Calculated properties

Formula  Case  Theory  Remark  Result
cobalt on Al sites in the RuAl(110) / Ti-terminated TiN(111) coincidence interface  Γ = 1/1.64 atoms/nm², 13:21 interface supercell, twisted by 11.3°, TiN lattice strained 1.7% and -1.2%  PBEsol  not checked against measurements; an idealized interface, with no sites tried inside the TiN  segregation energy at the most stable site, relative to a substitutional site in bulk RuAl (negative = favorable segregation) -0.46 eV
O at the coincidence interface of Rh(111) with Ti-terminated TiN(111)  one solute atom per 1.00 nm², matched at 16:13 surface cells, rotated by 13.9°, TiN strained by -0.4% and -0.4%  r2SCAN  not checked against measurements; an idealized interface, with no sites tried inside the TiN  ΔE<sub>seg</sub> for the lowest-energy segregation site, bulk Rh interstitial reference (negative = attractive) -2.79 eV